Formula	Space group	Case	Functional	Remark	Substitution energy [eV]
defect chalcopyrite cadmium gallium selenide	I4̄, no. 82	Al dopant on a Cd site, 1 in every 5 substituted	PBE	-	0.5
C15 ZrMo₂	-	W dopant on a Mo site, 1 in every 16 substituted	PBEsol	-	0.0
TaWMoN₃	R3, no. 146	Nb dopant on a W site, +0.75% (0001) epitaxial strain, dopant fraction 1/4	r2SCAN	doubtful: it includes the strain energy of another functional's geometry	-2.5
Hf₂SSe₃	P3m1, no. 156	P dopant on a S site, 1 in every 4 substituted	PET-OMat-S+D3(BJ) (machine-learned potential)	-	2.4
InGa₃PAs₃	Pm, no. 6	Te dopant on an As site (next to 2 Ga and 2 In), 1 in every 12 substituted	PBEsol	doubtful	0.8
silicon carbide	P3m1, no. 156	P dopant on a C site (site 5 of 5), 1 in every 20 substituted	PBEsol	doubtful: it includes the strain energy of another functional's geometry	2.6
HfMoCN	P3m1	Sn substituting for Hf, 1 in 9	r2SCAN	doubtful	4.0
In₅AlAs₆	P1, no. 1	Zn dopant on an In site (site 2 of 5), 1 in every 10 substituted	PBE	-	0.5
InGa₃P₄	R3m, no. 160	Sb dopant on a P site (site 2 of 4), 1 in every 16 substituted	rSCAN	doubtful: it includes the strain energy of another functional's geometry	0.9
kesterite-type CZTS	-	Au dopant on a Zn site, 1 in every 4 substituted	vdW-DF2	doubtful: it includes the strain energy of another functional's geometry	2.5
wurtzite cadmium telluride	P6₃mc, no. 186	In dopant on a Cd site, 1 in every 18 substituted	PET-OMat-S+D3(BJ) (machine-learned potential)	-	0.4
rhodplumsite (Rh₃Pb₂S₂)	-	N dopant on a S site, 1 in every 8 substituted	PET-OMAD-S (machine-learned potential)	-	2.2